First-principles data

RbCl (Pm-3m) / DFT-LDA / isotropic aggregate V_P 3.583 km s⁻¹ / transverse acoustic velocity v_T in polycrystalline form 2.044 km s⁻¹ / elastic-constant Debye temperature T_D 225.1 K [expt.: RbCl (Fm-3m): transverse speed of sound 1.65 km/s (298 K), Debye temperature 165 K (calorimetric, limit T to 0 K); RbCl (rock salt, Fm-3m): longitudinal speed of sound 3.056 km/s (295 K, Hill average from single-crystal stiffnesses, ultrasonic pulse)]